First-principles data

## rhombohedral CsClF2 (space group R-3m)
HSE06 hybrid DFT results
total (electronic + ionic) dielectric constant: 7.0

## monoclinic NaLiZnCl4 (space group Pc)
r²SCAN+rVV10 results
total (electronic + ionic) dielectric constant: 4.4

## NaMgSb (space group P4/nmm)
r2SCAN meta-GGA results
total (electronic + ionic) dielectric constant: 15.4

## K2Ca3Si3O10 (space group C2/c)
r2SCAN meta-GGA results
total (electronic + ionic) dielectric constant: 10.0

## hexagonal KAgTe (space group P6_3/mmc)
r²SCAN+rVV10 results
total (electronic + ionic) dielectric constant: 9.5

## tetragonal Na2CdF4 (space group I-42d)
r2SCAN meta-GGA results
total (electronic + ionic) dielectric constant: 9.5

## orthorhombic NaScTi2O6 (space group Pmc2_1)
HSE06 hybrid DFT results
total (electronic + ionic) dielectric constant: 54.0

## hexagonal BaLaAgCl6 (space group P-6)
DFT (PBEsol) results
total (electronic + ionic) dielectric constant: 10.1

## hexagonal CsCdF3 (space group P6_3/mmc)
r2SCAN meta-GGA results
total (electronic + ionic) dielectric constant: 6.4

## tetragonal HgBe3Te4 (space group I-42m)
r2SCAN meta-GGA results
total (electronic + ionic) dielectric constant: 11.0

## monoclinic Mg4BeSi10O25 (space group Cc)
r2SCAN meta-GGA results
total (electronic + ionic) dielectric constant: 4.5

## 2H-LiTaSe2
r2SCAN meta-GGA results
total (electronic + ionic) dielectric constant: 15.2